Calculations on Sr3PdPt8 (R-3m, #166) with r2SCAN yield an absorptive part of the interband relative permittivity at 0.5 eV of 61, an absorptive part of the interband relative permittivity at 0.75 eV of 40, an absorptive part of the interband relative permittivity at 1 eV of 37, an absorptive part of the interband relative permittivity at 1.25 eV of 32, an absorptive part of the interband relative permittivity at 1.5 eV of 36 and an absorptive part of the interband relative permittivity at 2 eV of 22. Calculations on Ba2MnGaSe5 (Cmc21, #36) with r²SCAN+rVV10 yield a Ba 5d projected DOS at the Fermi level (states/eV per Ba atom) of 0.076, a Mn 3d projected DOS at the Fermi level (states/eV per Mn atom) of 0.52, a Ga 4s projected DOS at the Fermi level (states/eV per Ga atom) of 0.004, a Ga 4p projected DOS at the Fermi level (states/eV per Ga atom) of 0.023 and a Se 4p projected DOS at the Fermi level (states/eV per Se atom) of 0.32.